Calculated properties

Fe4Ir (space group I4/m) by r2SCAN+rVV10 => width of the hyperbolic energy window 0.00 eV, CIE 1976 a,b chroma 3, L* value 79, red–green coordinate a* 1, b* color value (+ yellow, − blue) 3, minimum plasma energy over polarizations 4.73 eV
Zr2Ir (space group I4/mcm, tetragonal) by DFT-r2SCAN => width of the hyperbolic energy window 0.00 eV, CIE 1976 a,b chroma 5, L* value 79, red–green coordinate a* -3, b* color value (+ yellow, − blue) 3, minimum plasma energy over polarizations 3.40 eV
Fe13Co2 (space group C2/m, monoclinic) by DFT-r2SCAN => width of the hyperbolic energy window 0.00 eV, CIE 1976 a,b chroma 4, L* value 78, red–green coordinate a* 0.00, b* color value (+ yellow, − blue) 4, minimum plasma energy over polarizations 5.86 eV
Ti4NiC2 (space group Cmcm, orthorhombic) by DFT-r2SCAN => width of the hyperbolic energy window 0.00 eV, CIE 1976 a,b chroma 3, L* value 72, red–green coordinate a* 1, b* color value (+ yellow, − blue) -3, minimum plasma energy over polarizations 1.59 eV
Ni3ZnSi2 (space group P1) by DFT-r2SCAN => width of the hyperbolic energy window 0.00 eV, CIE 1976 a,b chroma 3, L* value 78, red–green coordinate a* 0.00, b* color value (+ yellow, − blue) 3, minimum plasma energy over polarizations 3.20 eV
TaB (space group Cmcm) by DFT-r2SCAN => width of the hyperbolic energy window 0.00 eV, CIE 1976 a,b chroma 8, L* value 78, red–green coordinate a* -1, b* color value (+ yellow, − blue) 8, minimum plasma energy over polarizations 4.42 eV
Hf2AuSb3 (space group P-4m2, tetragonal) by DFT-r2SCAN => width of the hyperbolic energy window 0.00 eV, CIE 1976 a,b chroma 9, L* value 73, red–green coordinate a* 8, b* color value (+ yellow, − blue) 4, minimum plasma energy over polarizations 2.39 eV
Y2Mn5Co12 (space group R-3m) by DFT-r2SCAN => width of the hyperbolic energy window 0.00 eV, CIE 1976 a,b chroma 1, L* value 81, red–green coordinate a* 1, b* color value (+ yellow, − blue) 1, minimum plasma energy over polarizations 2.82 eV
Ni2N (space group P4/mmm, tetragonal) by r2SCAN+rVV10 => width of the hyperbolic energy window 0.00 eV, CIE 1976 a,b chroma 12, L* value 78, red–green coordinate a* -9, b* color value (+ yellow, − blue) 7, minimum plasma energy over polarizations 4.47 eV
TaNi4P2 (space group P4_2/mnm, tetragonal) by r2SCAN+rVV10 => width of the hyperbolic energy window 0.00 eV, CIE 1976 a,b chroma 4, L* value 74, red–green coordinate a* 1, b* color value (+ yellow, − blue) 4, minimum plasma energy over polarizations 2.72 eV
Co2CuGe2 (space group Pmma, orthorhombic) by DFT-r2SCAN => width of the hyperbolic energy window 0.00 eV, CIE 1976 a,b chroma 2, L* value 71, red–green coordinate a* 2, b* color value (+ yellow, − blue) 2, minimum plasma energy over polarizations 3.07 eV
antiperovskite Y3AlC by DFT-r2SCAN => width of the hyperbolic energy window 0.00 eV, CIE 1976 a,b chroma 9, L* value 74, red–green coordinate a* 1, b* color value (+ yellow, − blue) -9, solar absorptance of a flat surface 54 %
Sr3GaGe3 (space group Imm2, orthorhombic) by DFT-r2SCAN => width of the hyperbolic energy window 0.44 eV, CIE 1976 a,b chroma 8, L* value 68, red–green coordinate a* -1, b* color value (+ yellow, − blue) -8, minimum plasma energy over polarizations 1.35 eV
AlZr6N4 (space group Cmcm, orthorhombic) by r2SCAN+rVV10 => width of the hyperbolic energy window 0.00 eV, CIE 1976 a,b chroma 5, L* value 76, red–green coordinate a* 4, b* color value (+ yellow, − blue) 1, minimum plasma energy over polarizations 2.33 eV
gamma-ZrH (space group P42/mmc) by DFT-r2SCAN => width of the hyperbolic energy window 0.00 eV, CIE 1976 a,b chroma 2, L* value 74, red–green coordinate a* 2, b* color value (+ yellow, − blue) 0.0, minimum plasma energy over polarizations 3.19 eV
Mg2ZrSn (space group P4/nmm, tetragonal) by DFT-r2SCAN => width of the hyperbolic energy window 0.00 eV, CIE 1976 a,b chroma 2, L* value 86.4, red–green coordinate a* 1, b* color value (+ yellow, − blue) -1, minimum plasma energy over polarizations 2.35 eV